Computed values

## reduced-density amorphous InGaZnO4 (ρ = 5.53 g cm⁻³), O atom (bonded to 1 In and 3 Zn; 2.54 Å from the defect) at an O vacancy (charge +2; the missing O was bonded to 1 In and 3 Zn; nearest metals Zn at 2.1 Å, In at 2.2 Å, Zn at 2.7 Å, Zn at 2.8 Å and Ga at 3.3 Å)
HSE06 on r2SCAN geometries results
remark: such values missed their lab check; a learned potential made the glass
quadrupole coupling C_Q of ¹⁷O: -3.62 MHz